Compound & Space group & Case & Functional & Remark & Result \\
\hline
chalcopyrite copper gallium diselenide & - & (110) surface, 13.8 Å thin film & PBE & doubtful: it includes the strain energy of another functional's geometry & surface energy 0.3 J/m² \\
CuCrS₂ (copper chromium disulfide) & R3m, rhombohedral & (11-20) surface, 6.9 Å thin film & PBEsol & - & surface energy 0.8 J/m² \\
Mo₂GaC MAX phase & P6₃/mmc, hexagonal & N-on-C substitution, doped with 12.5% nitrogen & PBEsol & - & lattice constant a 3.026 Å; lattice constant c 13.09 Å; mean distance from the doped site to its 6 nearest neighbours 2.095 Å; change in volume per atom -0.155 % \\
ordered Sn₀.₅Ge₀.₅Se & - & nanosheet & HSE06 & doubtful & ionization potential 5.1 eV \\